Simulation summary

| Formula | Space group | System | Functional | Surface energy σ [J m-2] |
|---|---|---|---|---|
| H$_6$O$_2$ZrF$_6$ | C2/c | (11$\bar{2}$) surface plane, outermost layer F, subsurface F, H and F | r2SCAN+rVV10 | 0.40 |